| Formula | Case | Functional | Remark | ⁷¹Ga quadrupole coupling constant (C_Q) [MHz] | Asymmetry ηQ of the quadrupole coupling tensor |
|---|---|---|---|---|---|
| a-InGaZnO4 at a low density of 5.53 g/cm³ | Ga atom (neighbours O at 1.83, 1.91 and 1.95 Å; H at 1.54 Å; nearest metal Ga at 2.68 Å; 1.54 Å from the defect) at interstitial H (charge -1; as H on metal; nearest metals Ga at 1.5 Å, Ga at 2.5 Å, Ga at 2.6 Å, Zn at 3.2 Å and Ga at 3.4 Å) | DFT-r2SCAN | such values missed their lab check; a learned potential made the glass; usually not the lowest form at this charge; includes a lasting rearrangement of the glass | 34.0 | 0.68 |